With r²SCAN, we obtain for ordered CaRhAs0.5P0.5 (Pmc21, orthorhombic) an interband imaginary permittivity ε″ at 0.5 eV of 23, an interband imaginary permittivity ε″ at 0.75 eV of 18, an interband imaginary permittivity ε″ at 1 eV of 9.5, an interband imaginary permittivity ε″ at 1.25 eV of 12, an interband imaginary permittivity ε″ at 1.5 eV of 15 and an interband imaginary permittivity ε″ at 2 eV of 14. Calculations on Sr3Ir3Ga8 (Immm, orthorhombic) with r²SCAN yield an interband imaginary permittivity ε″ at 3 eV of 12 and an interband imaginary permittivity ε″ at 5 eV of 6.9. With r²SCAN, we obtain for CaMgNi4 (F-43m) an interband imaginary permittivity ε″ at 3 eV of 8.2 and an interband imaginary permittivity ε″ at 5 eV of 6.1. Calculations on La2CuSb4 (P-4m2) with r²SCAN+rVV10 yield an interband imaginary permittivity ε″ at 3 eV of 12 and an interband imaginary permittivity ε″ at 5 eV of 8.4. Calculations on Sc4AuAlC2 (P-6m2, hexagonal) with r²SCAN yield an interband imaginary permittivity ε″ at 3 eV of 9.4 and an interband imaginary permittivity ε″ at 5 eV of 6.3. With r²SCAN, we obtain for ZrCu7Al5 (Imm2, orthorhombic) an interband imaginary permittivity ε″ at 0.5 eV of 99, an interband imaginary permittivity ε″ at 0.75 eV of 55, an interband imaginary permittivity ε″ at 1 eV of 34, an interband imaginary permittivity ε″ at 1.25 eV of 30, an interband imaginary permittivity ε″ at 1.5 eV of 24 and an interband imaginary permittivity ε″ at 2 eV of 20. With r²SCAN, we obtain for Ti4TaNb2 (P-1) an interband imaginary permittivity ε″ at 0.5 eV of 142, an interband imaginary permittivity ε″ at 0.75 eV of 79, an interband imaginary permittivity ε″ at 1 eV of 50, an interband imaginary permittivity ε″ at 1.25 eV of 34, an interband imaginary permittivity ε″ at 1.5 eV of 23 and an interband imaginary permittivity ε″ at 2 eV of 17. Calculations on Na6Au7Cd16 (Fm-3m) with r²SCAN yield an interband imaginary permittivity ε″ at 3 eV of 5.0 and an interband imaginary permittivity ε″ at 5 eV of 2.2.